crystal  space group  system  method  remark  distance from Fe to C (the 9th to 10th nearest C) [Å]  stretching force constant between Fe and C (the 9th to 10th nearest C) [eV/Å²]
C  Fd-3m  interstitial Fe, charge +1, 1 unpaired electron  DFT-PBEsol  from a small supercell, whose images affect the defect strongly  2.01  8.9